Computed values

Calculations on InCu₃O₂ in P2, no. 3 (+3.6% equibiaxial strain in (001), other strain components zero) with PET-MAD-S 1.6 (machine-learned potential) yield a strain energy Es of 17.46 meV atom⁻¹ and an average in-plane stress (σxx + σyy)/2 (tensile > 0) of 4.481 GPa.
Calculations on TaNbCo₄ in R3̄m, no. 166 (AFM stacking of FM (112̄0) layers) with BLYP yield a total magnetic moment per atom of 0.0 μB per atom.
Calculations on AuCu₂AsS₄ in P4̄2m, no. 111 with PBEsol yield a DOS near EF (about ±0.2 eV) of 0.399 states/eV per atom.
Calculations on an atomically thin sheet of GeSe (ε_biax = +1.5% in plane) with PBEsol yield a strain energy Es of 3.337 meV atom⁻¹ and a mean in-plane 2D stress (positive = tensile) of 0.980 N/m.
With PBE, we obtain for wurtzite MgTe (-1% isotropic strain within the (0001) plane) a CBM effective mass of 0.17 mₑ.
With PET-MAD-S 1.6 (machine-learned potential), we obtain for Lu4Ag2LiCuS8 in Cm a volume per atom of 21 Å3/atom.
With LDA, we obtain for La₂GeBr₂ in R3̄m, no. 166 a lowest Γ-point phonon frequency excluding acoustic modes (imaginary reported as negative) of 69.19 cm-1.
Calculations on SnGeSiN₄ in Pm, no. 6 (ε_[100] = +0.5%, uniaxial) with PBEsol yield an a of 7.988 Å, a length of lattice vector b of 3.123 Å, a lattice parameter c of 8.091 Å, a calculated density of 5.123 g cm⁻³, a mean NN distance of 1.829 Å and a minimum first-shell distance around Ge of 1.813 Å.
With PBE, we obtain for Sr₂TaSnO₆ in P4/mmm, no. 123 (remark: doubtful) a DOS near EF (about ±0.2 eV) of 0.123 states/eV per atom.
Calculations on an atomically thin sheet of NbWReS₆ (ε_biax = +1.2% in plane) with LDA yield an IP of 5.6 eV.
With MACE-MPA-0 (machine-learned potential), we obtain for L10 PdZn (ε_[100] = +1%, uniaxial) a lowest Γ-point phonon frequency excluding acoustic modes (imaginary reported as negative) of 149.4 cm-1.
Calculations on YLaSi₂O₇ in C2, no. 5 with MACE-MPA-0 (machine-learned potential) (remark: without LO-TO splitting) yield a top zone-centre optical mode of 982 cm-1.